| crystal | space group | functional | remark | ΔE_f [eV/atom] |
|---|---|---|---|---|
| KAuBr2 | P-3m1, No. 164 | PBE | - | -0.80 |
| In2GaAlSb4 | P-42m, No. 111 | AM05 | - | -0.11 |
| HgCuTa2O6 | R32, No. 155 | MACE-MPA-0 (machine-learned potential) | - | -2.02 |
| GeSi2O6 | C222 | PBE | doubtful: it includes the strain energy of another functional's geometry | -2.25 |